Q: What does HSE06 (partly with r²SCAN force constants) + T-matrix and Boltzmann transport give for Na substituting for C (NaC) in 3C-silicon carbide (#216) (defect charge +2, spin moment 1 μB, off-site Na configuration, scattering by free carriers excluded) (remark: the same calculation in r2SCAN missed its lab check on dopants that give free carriers; the defect's scattering is probably a little low; leaves out scattering by the defect's spin or reorientation; rough, as it's largely extrapolated to long waves; from a small supercell, whose images affect the defect strongly; rough, as an atom is too loosely held to be harmonic)?
A: The lattice thermal conductivity at 300 K (1e21 defects/cm³) is 56.6 W/(m K).

Q: What does r²SCAN molecular dynamics give for one impact of a neutral 25 eV Ar atom on hydroxylated (-111) surface of monoclinic HfO2, with 2.3 terminal and 2.3 bridging OH per nm², after 4.6 OH per nm² have been exchanged for Cl (target at 0 K, bombarded at normal incidence, line of incidence 0.71 Å from Cl (1.5 Å above the surface) and 0.86 Å from Hf (0.8 Å deep), depth zero at the highest host atom, negative on the vacuum side) (remark: one trajectory, not a mean)?
A: The distance from the projectile to its nearest atom (at 38.7 fs) is 2.60 Å, the distance from the projectile to its nearest atom (at 50.7 fs) is 2.45 Å, the distance from the projectile to its nearest atom (at 78.4 fs) is 2.51 Å, the distance from the projectile to its nearest atom (at 107.6 fs) is 2.37 Å, the distance from the projectile to its nearest atom (at 151.7 fs) is 3.18 Å and the distance from the projectile to its nearest atom (at 179.3 fs) is 3.47 Å.

Q: What does DFT (r2SCAN) give for Ga at the Σ9 (114)[1-10] symmetric tilt grain boundary in bcc Mo (one solute atom per 0.84 nm²) (remark: not checked against measurements)?
A: The free-surface segregation energy from a substitutional site in bulk Mo (negative if bound) (solute at its most stable site on either fracture surface) is -1.92 eV.

Task: estimate the hybrid DFT (HSE06) result for C_i near the SiO2/4H-SiC(1-100) interface (1.0 Å into the amorphous SiO2 from interface 2, bonded to 1 C + 1 O at charge +2, bonded to 1 C + 1 O + 1 Si at charge -2) (remark: one site in one model; includes a wider rearrangement of the stack; the defect moves or rebonds away from this site; not converged with the cell's size; this method missed its lab check).
Answer: effective correlation energy U (charge +1) -0.38 eV, effective correlation energy U (charge 0) 3.96 eV and effective correlation energy U (charge -1) 0.10 eV

Q: What does hybrid DFT (HSE06) give for a B–H defect pair (B_Al–H_i) in w-aluminum nitride (charge 0, spin 1/2, about Cs symmetry, nucleus: Al with 4 N at 1.88 to 1.92 Å and 1 B at 2.46 Å, 2.46 Å from the atom with the most spin, mean of 2 alike) (remark: this charge is never the stable one; the isotropic part lacks core polarization)?
A: The isotropic ²⁷Al hyperfine coupling a is -9.16 MHz and the axial ²⁷Al hyperfine coupling b (A∥ = a + 2b) is 4.83 MHz.

Task: estimate the r²SCAN + Kubo-Greenwood on PBEsol geometries result for randomly placed interstitial O atoms in VSi2 (vanadium disilicide) (#180) (3.2 per 100 host sites, ferromagnetic initial configuration, static lattice, directionally averaged) (remark: not checked against measurements; the host has few or slow carriers, so it may be off severalfold; the interstitials may not be on their most stable site; another site could change it twofold or more; this functional tends to overestimate metals' moments).
Answer: residual resistivity of one spin channel alone (spin parallel to the starting moments) 330 μΩ cm and residual resistivity of one spin channel alone (spin antiparallel to the starting moments) 290 μΩ cm

Task: estimate the ωB97X-D3(BJ) result for an intermediate in the gas-phase exchange of ligands between MoH(O)2Cl and BH3 to give MoH2(O)2 and BH2Cl (singlet, whose only reacting bonds are the old Mo-Cl and the new Mo-H, off the path).
Answer: Mo-Cl distance (bond that the reaction breaks) 2.28 Å, Mo-Cl Mayer bond order (bond that the reaction breaks) 1.01, B-H distance (bond that the reaction breaks) 3.13 Å, B-H Mayer bond order (bond that the reaction breaks) 0.00, Mo-H distance (bond that the reaction forms) 1.66 Å and Mo-H Mayer bond order (bond that the reaction forms) 0.90

Q: What does r²SCAN + spin-orbit coupling + a Boltzmann size-effect model give for LiIr3 (#44) (no grain boundaries, completely diffuse surface scattering, orientation average) (remark: not checked against measurements; its bulk resistivity comes from a calculation that missed its lab check)?
A: The thin-film resistivity at 295 K (5 nm thick) is 30.7 μΩ cm, the thin-film resistivity at 295 K (10 nm thick) is 25.6 μΩ cm, the thin-film resistivity at 295 K (20 nm thick) is 23.0 μΩ cm and the thin-film resistivity at 295 K (50 nm thick) is 21.5 μΩ cm.

Task: estimate the HSE06 ΔSCF on r²SCAN+rVV10 geometries result for a C atom (bonded to 3 H and N; one of 8 alike) of intact adsorbed Hf(NMe2)4 on bare β-Si3N4(10-10) (coverage 0.76 per nm²) (remark: its lab check passed, but had no case like this; at best metastable, as a reacted form is lower; a bond of the surface opens).
Answer: core-level C 1s binding energy (from the vacuum level of the adsorbate-free surface, calibrated to one measured line) 292.64 eV

Q: What does ωB97M-V//r²SCAN+rVV10 give for the reaction O-Ta(NMe2)4* + OH → O-Ta(NMe2)3(OH)* + NMe2 (ligand's substitution by a radical; following O-H* + Ta(NMe2)5 → O-Ta(NMe2)4* + HNMe2; the grafted Ta is bonded to one O of the surface) on α-cristobalite SiO2(101) with 4.9 single silanols per nm² (1.63 nm² cell) (remark: not checked against measurements)?
A: The reaction energy (from the separated reactants to the separated products) is -1.63 eV, the reaction energy (from the separated reactants to the adsorbed products, before desorption) is -1.93 eV and the desorption energy of the gaseous product is 0.30 eV.

Q: What does r²SCAN+rVV10 give for cation-deficient wurtzite ZnO with 2.08% of cation sites vacant to compensate Y on 4.17% of cation sites (0 GPa, one Zn45Y2O48 quasirandom supercell, spatially uniform +P to −P switching through P6_3/mmc) (remark: this method missed its lab check; includes an atom's hop to another site; real films switch at far lower fields)?
A: The intrinsic coercive field from the path's steepest slope (forward) is 18.3 MV/cm and the intrinsic coercive field from the path's steepest slope (backward) is 18.1 MV/cm.

Task: estimate the PBEsol (partly with r²SCAN force constants) + T-matrix and Boltzmann transport result for Pt substituting for Al (PtAl) in α-aluminum oxide (#167) (off-centre Pt configuration, q = -3, n_def = 1 × 10^20 cm^-3, phonon–electron scattering omitted, directional avg.) (remark: the same calculation in r2SCAN missed its lab check on dopants that give free carriers; the defect's scattering is probably a little low; may not be converged in the phonon mesh).
Answer: reduction of the lattice thermal conductivity at 300 K 49 % and added thermal resistivity at 300 K 26 m K/kW